{"formula": "FeCoPt2O6", "sg": "Cmmm, No. 65", "xc": "PBEsol", "remark": "doubtful", "energy of mixing from CoPtO3 and FePtO3 in the Cmmm structure [meV/atom]": -26.29}